We ran ωB97X-D3(BJ) (ωB97X-V for some structures) on the gas-phase oxidative addition MoCp(CO)(NO) + H2 → MoH2Cp(CO)(NO) (remark: a species has a lower, rearranged form; a species is a high-lying quintet, not what would really form) and found that its reaction entropy at 298 K and 1 bar is -86.2 J/(mol K) and its zero-point contribution to the reaction enthalpy is 4.4 kJ/mol.
When the gas-phase oxidative addition WCp2 + SiH4 → WH(SiH3)Cp2 is calculated with ωB97X-D3(BJ), the reaction entropy at 298 K and 1 bar is -171.8 J/(mol K) and the zero-point contribution to the reaction enthalpy is 15.9 kJ/mol.
When the gas-phase protolysis Ir(MeCp)(chd) + CH3OH → Ir(CH3O)(chd) + MeCpH (MeCpH: 1-methylcyclopentadiene, chd: 1,3-cyclohexadiene) is calculated with ωB97X-D3(BJ), the reaction entropy at 298 K and 1 bar is 30.4 J/(mol K) and the zero-point contribution to the reaction enthalpy is -2.5 kJ/mol.
When the gas-phase protolysis Ni(CH2CHCH2)Cp + HCl → NiCpCl + CH3CHCH2 is calculated with ωB97X-D3(BJ), the reaction entropy at 298 K and 1 bar is 47.7 J/(mol K) and the zero-point contribution to the reaction enthalpy is 7.6 kJ/mol.
When the gas-phase protolysis MoH2Cp2 + N2H4 → MoH2(NH2NH)Cp + CpH is calculated with ωB97X-D3(BJ), the reaction entropy at 298 K and 1 bar is 29.2 J/(mol K) and the zero-point contribution to the reaction enthalpy is -7.2 kJ/mol.
We ran ωB97X-D3(BJ) on the gas-phase reaction Hf(MeCp)2(CH3)2 + cyclo[OSiH2OSiH2OSiH2] → Hf(OSiH2OSiH2OSiH2CH3)(MeCp)2(CH3) (second reactant: a molecular model of a siloxane ring of three Si; surface modeled: silica) and found that its reaction entropy at 298 K and 1 bar is -157.5 J/(mol K) and its zero-point contribution to the reaction enthalpy is 4.1 kJ/mol.
When the metathesis reaction MoF5 + SiH2Cl2 → MoClF4 + SiH2ClF in the gas phase is calculated with ωB97X-D3(BJ), the reaction entropy at 298 K and 1 bar is -1.9 J/(mol K) and the zero-point contribution to the reaction enthalpy is 2.0 kJ/mol.
When the reaction ZnCl2(g) + SiHCl3(g) → Zn(SiCl3)Cl(g) + HCl(g) is calculated with ωB97X-D3(BJ), the reaction entropy at 298 K and 1 bar is -1.7 J/(mol K) and the zero-point contribution to the reaction enthalpy is -6.3 kJ/mol.
We ran ωB97X-D3(BJ) on the gas-phase protolysis Pt(MeCp)(CH3)3 + HCOOH → Pt(HCOO)(CH3)3 + MeCpH (MeCpH: 1-methylcyclopentadiene) and found that its reaction entropy at 298 K and 1 bar is 7.4 J/(mol K) and its zero-point contribution to the reaction enthalpy is -1.8 kJ/mol.
When the reaction Si(CH3)4(g) + Si2H6(g) → CH3Si(CH3)2SiH3(g) + SiH3CH3(g) is calculated with ωB97X-D3(BJ), the reaction entropy at 298 K and 1 bar is 18.2 J/(mol K) and the zero-point contribution to the reaction enthalpy is 1.0 kJ/mol.
When the gas-phase reaction CH3CH2SH + Si(OH)3(Si(OH)3) → SiH(OH)3 + Si(OH)3(SCH2CH3) (second reactant: a molecular model of an oxygen vacancy, which is an Si-Si bond; surface modeled: silica) is calculated with ωB97X-D3(BJ), the reaction entropy at 298 K and 1 bar is 0.6 J/(mol K) and the zero-point contribution to the reaction enthalpy is 2.2 kJ/mol.
When the gas-phase silylation Ru(C2H5)Cp(CO)2 + SiHCl3 → Ru(SiCl3)Cp(CO)2 + C2H6 is calculated with ωB97X-D3(BJ), the reaction entropy at 298 K and 1 bar is -26.7 J/(mol K) and the zero-point contribution to the reaction enthalpy is 4.5 kJ/mol.
We ran ωB97X-D3(BJ) on the gas-phase ligand exchange Cu(iPr-amd) + AlCl3 → CuCl + Al(iPr-amd)Cl2 (iPr-amd: N,N'-diisopropylacetamidinate) and found that its reaction entropy at 298 K and 1 bar is -19.3 J/(mol K) and its zero-point contribution to the reaction enthalpy is 4.1 kJ/mol.
When the homogeneous gas reaction AlH(CH3)2 + OH → AlH(CH2)(CH3) + H2O (abstraction route) is calculated with ωB97X-D3(BJ), the reaction entropy at 298 K and 1 bar is 2.0 J/(mol K) and the zero-point contribution to the reaction enthalpy is 1.5 kJ/mol.
We ran ωB97X-D3(BJ) on the gas-phase reaction Hf(N(CH3)2)3Cp + SiH3OH → Hf(N(CH3)2)2(OSiH3)Cp + HN(CH3)2 (second reactant: a molecular model of a lone silanol, in its smallest model; surface modeled: silica) and found that its reaction entropy at 298 K and 1 bar is 4.7 J/(mol K) and its zero-point contribution to the reaction enthalpy is 6.1 kJ/mol.
We ran ωB97X-D3(BJ) on the vapor-phase reaction of the trimethylenemethane complex Ru(TMM)(CO)2 with Si2H6 yielding Ru(SiH3)2(TMM)(CO)2 (tmm: trimethylenemethane) (remark: the bond is only partly broken in the product) and found that its reaction entropy at 298 K and 1 bar is -183.8 J/(mol K) and its zero-point contribution to the reaction enthalpy is 14.2 kJ/mol.
We ran ωB97X-D3(BJ) on the gas-phase abstraction SiH2I2 + H → SiHI2 + H2 and found that its reaction entropy at 298 K and 1 bar is 25.3 J/(mol K) and its zero-point contribution to the reaction enthalpy is 2.2 kJ/mol.
When the gas-phase ligand exchange AlH(CH3)2 + SiH2Cl2 → AlH2(CH3) + SiHCl2CH3 is calculated with ωB97X-D3(BJ), the reaction entropy at 298 K and 1 bar is -5.0 J/(mol K) and the zero-point contribution to the reaction enthalpy is -1.0 kJ/mol.
We ran ωB97X-D3(BJ) on the reaction TaF5(g) + SiH4(g) → Ta(SiH3)F4(g) + HF(g) and found that its reaction entropy at 298 K and 1 bar is 25.1 J/(mol K) and its zero-point contribution to the reaction enthalpy is 0.6 kJ/mol.
When the gas-phase abstraction Pt(MeCp)(CH3)3 + H → Pt(MeCp)(CH2)(CH3)2 + H2 is calculated with ωB97X-D3(BJ), the reaction entropy at 298 K and 1 bar is 20.9 J/(mol K) and the zero-point contribution to the reaction enthalpy is -10.3 kJ/mol.
We ran ωB97X-D3(BJ) on the gas-phase ligand exchange MoBr4 + AlCl3 → MoBr3Cl + AlBrCl2 and found that its reaction entropy at 298 K and 1 bar is 23.9 J/(mol K) and its zero-point contribution to the reaction enthalpy is 0.0 kJ/mol.
We ran ωB97X-D3(BJ) on the addition MoOF4(g) + CH3OH(g) → Mo(CH3O)(OH)F4(g) and found that its reaction entropy at 298 K and 1 bar is -148.8 J/(mol K) and its zero-point contribution to the reaction enthalpy is 3.5 kJ/mol.
When the metathesis reaction NbBr5 + SiH2Cl2 → NbBr4Cl + SiH2BrCl in the gas phase is calculated with ωB97X-D3(BJ), the reaction entropy at 298 K and 1 bar is 13.2 J/(mol K) and the zero-point contribution to the reaction enthalpy is 0.0 kJ/mol.
We ran ωB97X-D3(BJ) on ZrF4 + SiCl2 → Zr(SiCl2F)F3 (insertion, gas phase) and found that its reaction entropy at 298 K and 1 bar is -146.2 J/(mol K) and its zero-point contribution to the reaction enthalpy is 6.2 kJ/mol.